DFT results

AlB₅N₆ in R3, #146; r2SCAN; bulk modulus: 341 GPa